Computed values

r2SCAN run on LaNi₂Ga₃ in P6/mmm finished: unscreened Drude plasma energy = 5.27 eV, lowest bare plasma energy over all polarisations = 4.96 eV, lowest plasmon energy ħω_pl = 14.26 eV, plasmonic FOM (−Re ε/Im ε) at 633 nm = 0.20, absorptance averaged over the solar spectrum in the opaque limit = 43 %, luminous transmittance T_lum for a 10 nm thin film = 33 %